First-principles data

a (110)-oriented Al₃InLi₁₂Sb₈ surface (P4̄) was studied in r²SCAN+rVV10, where its surface energy γ equals 0.60 J/m².
a (102)-oriented B₃Cr₄Re surface (I4/mcm) was studied in r²SCAN, where its surface energy γ equals 2.72 J/m².
a (102)-oriented GaLiMgTe₄Zn surface (I4̄) was studied in r²SCAN+rVV10, where its surface energy γ equals 0.44 J/m².
Within r²SCAN, the (11-20) surface of Cs11TlBi4O12 (R3) is found to have a surface energy γ of 0.23 J/m².
Within r²SCAN, a (101)-oriented CdIn₂S₄ surface (Imma) (remark: perhaps lowered by a distortion) is found to have a surface energy γ of 0.42 J/m².
a (0001)-oriented La₅SeSn₃ surface (P6₃/mcm) was studied in r²SCAN+rVV10, where its surface energy γ equals 1.02 J/m².
a (101)-oriented Al₄C₄Ge surface (Pnnm) was studied in r²SCAN, where its surface energy γ equals 1.85 J/m².
Within r²SCAN, the (100) surface of CdSc2S4 (Fd-3m) (remark: may be polar) is found to have a surface energy γ of 0.80 J/m².